Calculated properties

At the r²SCAN with half a core hole level, an O atom (neighbours Zn at 1.88 Å (which has 3 O), Zn at 1.98 Å (4 O), Zn at 2.05 Å (4 O), Zn at 2.12 Å (4 O); 2.34 Å from the defect) at an O vacancy (charge +2; the missing O was bonded to 2 In and 2 Zn; nearest metals Zn at 2.2 Å, In at 2.3 Å, In at 2.4 Å, Zn at 2.5 Å and Zn at 3.4 Å) in amorphous InGaZnO4 (1 eV broadening, energy scale calibrated to ZnO's measured peak) (remark: such values missed their lab check; a learned potential made the glass) shows an onset energy of the oxygen K-edge NEXAFS spectrum at the 0.25 Mb level of 531.42 eV, a centre of gravity of the oxygen K-edge X-ray absorption spectrum over 528–548 eV of 538.57 eV, a X-ray absorption peak energy E_p (O K edge, 1st of 3 peaks) of 534.5 eV, an O K-edge absorption peak energy (2nd of 3 peaks) of 536.9 eV and an O K-edge XAS peak energy E_peak (3rd of 3) of 542.2 eV.